DFT results

| Crystal | Symmetry | System | Functional | Remark | Result |
|---|---|---|---|---|---|
| Cu-doped Rh(111)/bilayer graphene coincidence interface | - | 0.81 nm² per solute atom, 13:16 coincidence of surface unit cells, 13.9° in-plane rotation, strain in graphene of -1.6% and -1.6% | rev-vdW-DF2 | the same calculation in r2SCAN missed its lab check; an idealized interface, with no sites tried inside the graphene | per-solute change in Griffith work of fracture with the solute retained on the graphene surface (Rice-Wang theory, negative if embrittling) 3.22 eV |
| pristine (111) facet of Au | - | ordered monolayer of the carboxylic acid C7H5F9O2 (R-COOH → RCOO* + ½ H2, R = 1H,1H,2H,2H-perfluorohexyl), molecules packed at 2.29 per nm², 1 to a cell | rev-vdW-DF2 | without the herringbone reconstruction | number of gauche defects in the chains 0 per cell; average number of molecule–surface bonds 2 per molecule; mean bonding distance between oxygen in the molecule and gold in the surface 2.25 Å |
| a 3-atom Au cluster on hydroxylated monoclinic HfO2(-111), with 2.3 terminal OH and 2.3 bridging OH per nm² | - | unreacted with the surface | PBEsol | the same calculation in r2SCAN+rVV10 missed its lab check | energy of the heaped or upright form relative to the flat-lying form 0.41 eV |
| α-cristobalite SiO2(101) with 4.9 single silanols per nm² | - | band of the twist of CH2 bonded to C and Mo (mixed with the rock of CH3 bonded to C; one mode per cell) at the reacting site after the step O-MoCl4* + AlEt3 → O-MoEtCl3* + AlEt2Cl (earlier: MoCl5 binds at O-H and loses Cl as HCl), 1.6 nm² cell | PBEsol | such values missed their lab check in r2SCAN+rVV10; another conformer than in r2SCAN+rVV10; the product may have lower forms | harmonic wavenumber 842 cm⁻¹ |
| barium-doped Hf₀.₅Zr₀.₅O₂ in the polar Pca2_1 phase, Ba on 3.12% of cation sites with compensating V_O on 1.56% of O sites | - | Zr₁₆Hf₁₅BaO₆₃ SQS (one configuration), (111) film strained biaxially by +3%, collective polarization reversal with role reversal of polar and spacer layers | HSE06 on r2SCAN+rVV10 geometries | not checked against measurements; may be too low, as this method's own top may lie elsewhere | ferroelectric switching barrier 19.7 meV per formula unit |
| protonolysis reaction Ga(C₂H₅)₃(g) + HBr(g) → Ga(C₂H₅)₂Br(g) + C₂H₆(g) | - | - | ωB97X-D3(BJ) | - | Ga–C interatomic distance for the bond that reacts in the first reactant 1.98 Å; Mayer bond order (MBO) of the reactive Ga–C bond in the first reactant 1.01; Hirshfeld atomic charge on gallium in reactant 1 0.50 e; separation between the H and Br atoms of the second reactant's reacting bond 1.42 Å; H–Br Mayer bond order in the second reactant (reacting bond) 0.99 |
| clean In₂O₃(111) (bixbyite, space group Ia-3) | - | Cl atom (bonded to Hf; one of 3 alike) of intact adsorbed HfCl4, coverage = 0.56/nm2 | r2SCAN on r2SCAN+rVV10 geometries | partly dissociated, with a bond stretched by over 18%; at best metastable, as a reacted form is lower | ground-state partial charge on Cl from Bader analysis -0.62 e; Q_Bader of Cl (final state, incl. core-hole charge) 0.09 e; adsorbate's uptake of Bader electrons in response to core ionisation (overstates the charge transfer) 0.17; spread of the Cl 2p3/2 initial-state shifts across like atoms (highest minus lowest) 0.07 eV |
| Si(001)/SiO₂/HfO₂ structure with lanthanum incorporated in the gate dielectric | - | O atom (bonded to 2 Si at 1.63 to 1.64 Å with an angle of 142°; 3.8 Å from the defect's centre; 2.0 Å into the amorphous SiO2 from the SiO2/HfO2 interface nearest the channel's lower face) at a Si dangling bond (backed by two Si and one O) with added OH (charge 0; 0.7 Å into the amorphous SiO2 from the Si/SiO2 interface at the channel's lower face) in a stack | HSE06 | one small model of the interface | IAO atomic charge of oxygen in the electronic ground state -0.92 e |
| antiparallel bilayer of Sb2Te3 sliding from AbCaB CbAcB to AbCaB AcBaC stacking | - | anion positions in capital letters, lowest atomic plane first | HSE06-D3(BJ) on r2SCAN+rVV10 geometries | not checked against measurements | change in the electrostatic potential step (top vacuum minus bottom vacuum) -86.6 mV; switchable out-of-plane polarization P_2D (half the absolute change in dipole per area) 0.383 pC/m |
| hydroxyl-covered anatase TiO₂(001) with a terminal OH density of 4.7 × 10¹⁴ cm⁻² | - | surface O atom (bonded to Ti, and to Ti of the adsorbate; 0.5 Å below the adsorbate-free surface's top heavy atom) beside the adsorbed product of the step O-H* + TiBr4 → O-TiBr3* + HBr, coverage = 0.78/nm2 | HSE06 ΔSCF on r2SCAN+rVV10 geometries | its lab check passed, but had no case like this; the real surface's full reconstruction is left out; the product may have lower forms | BE(O 1s) relative to E_vac of the surface prior to adsorption (single-line experimental calibration) 535.80 eV; XPS chemical shift of O 1s from the substrate component 0.05 eV |
| amorphous Al₂O₃ with 7.2 OH groups/nm² | - | C atom (in C16H41N4Ta; bonded to N and 3 C) of reacted Ta(NtBu)(NEt2)3 (turned into C16H41N4Ta (with H2 from the slab, on O)), coverage = 0.45/nm2 | HSE06 ΔSCF on r2SCAN+rVV10 geometries | not checked against measurements; one small patch, and a learned potential made the glass; the surface is metastable, as it has a lower form; other products may be lower | core-level C 1s binding-energy shift (relative to C bonded to N and 3 C in gaseous Ta(NtBu)(NEt2)3) -0.02 eV |
| bare Pnma-NiSi(010) (shortest cell edge along b) | - | surface Si atom (bonded to 4 Ni and Si, and to N of the adsorbate; 0.2 Å above the adsorbate-free surface's top heavy atom) beside intact adsorbed SiMe3(NHSiMe3), coverage = 0.44/nm2 | r2SCAN on r2SCAN+rVV10 geometries | the thin slab distorts; the surface is metastable, as it has a lower form; at best metastable, as a reacted form is lower | ground-state partial charge on Si from Bader analysis 0.67 e; Q_Bader of Si (final state, incl. core-hole charge) -0.04 e |
| Si–N bond-breaking reaction between HF and Si(NH₂)₂(OH)-NHSiH₃ (silicon nitride in the cluster approximation) under aqueous conditions | - | with 6 extra explicit water molecules and 1 M etchant, via an associative route | ωB97M-V/C-PCM//B3LYP-D4 | this method missed its lab check | G(reactant complex) − G(separated reactants) at 25 °C -1.4 kJ mol⁻¹; activation free energy from the separated reactants to the first transition state (Si–O bond formation) at 25 °C 21.4 kJ mol⁻¹; relative Gibbs energy of intermediate 1 (adduct, 25 °C, separated reactants = 0) 9.9 kJ mol⁻¹; G(TS2) − G(separated reactants) for H transfer at 25 °C 13.1 kJ mol⁻¹; ΔG(IM2) relative to isolated reactants (adduct, T = 25 °C) 2.9 kJ mol⁻¹; free energy of the H-transfer transition state TS3 relative to the isolated reactants at 25 °C 11.7 kJ mol⁻¹ |
| orthorhombic (Pca2_1) HfO₂(001) ferroelectric capacitor with Ti(0001) electrodes at zero bias | - | thickness 8 cation layers, hcp-Ti strained to the film's in-plane lattice, single domain, abrupt interfaces, cubic fluorite as the polarization reference | RPBE on r2SCAN+rVV10 geometries | the same calculation in r2SCAN+rVV10 missed its lab check; includes any change in the interface's bonding | n-type SBH difference between polarization states (away from minus toward the electrode) 0.24 eV |
| otherwise H-saturated Ge(110) surface | - | band of the bend of H bonded to Ge and Si (the lower in wavenumber of 2 such; one mode per cell) at the reacting site after the step SiH3* → SiH* + H2(g) (at two bonded surface atoms (Ge-SiH3 and Ge-H)), cell area 1.4 nm² | PBEsol | not checked against measurements; the product may have lower forms | out-of-plane IR intensity per cell 0.1 km/mol |
| TaN | P-62m | Ir migration by the vacancy mechanism, on Ta's site, paired with a vacancy of Ta | optB86b-vdW on r2SCAN geometries | not checked against measurements; activation energies built on it missed their lab check | migration energy along [001] 3.52 eV; Em (3D), upper bound 4.77 eV; maximum saddle-point energy of the dopant-moving jumps, with the lowest dopant–vacancy pair as zero 1.21 eV |